free-standing (001) slab of polar orthorhombic (Pca21) Hf₀.₅Zr₀.₅O₂ with 6 cation layers, polar along c, Hf and Zr alternating plane by plane, 1×2 supercell, 2 OH⁻ added to the positive end and 2 H⁺ added to the negative end of the polarization, 2 Dy replacing Hf and 1 missing O per 53 Å² cell, dopants placed in the outermost cation layer at the negative end / r2SCAN+rVV10 (remark: not checked against measurements; includes a lasting rearrangement of the host; sensitive to the arrangement of H; the k-mesh can miss a band edge; 4f levels left out) / ionization energy (IE) of the surface toward which the polarization points: 6.75 eV / ionization potential (IP) of the negative polar face: 6.55 eV / EA of the positively polarized surface: 2.66 eV / electron affinity of the negative polar surface: 2.46 eV / theoretical energy gap (counting any surface states): 4.09 eV
the reaction SiH3N(CH3)2* → N(CH3)2* + SiH3* on Si-terminated C54-TiSi2(111) precovered with 3.9 (Cp) per nm², 1.82 nm² cell / harmonic transition-state theory on RPBE//rev-vdW-DF2 (remark: it may split as it lands; the layer has a lower arrangement that the search missed; the surface itself rearranges; the layer rearranges into a higher form than its reference, and a lower one may exist; getting through the layer probably has a higher barrier; may be too fast, as any rise to the separated fragments isn't counted; the reactant is unbound in this method, so this means little) / log10(kf/s⁻¹) at 200 °C: -10.2 / log10(kf/s⁻¹) at 300 °C: -6.8 / log10(kf/s⁻¹) at 400 °C: -4.3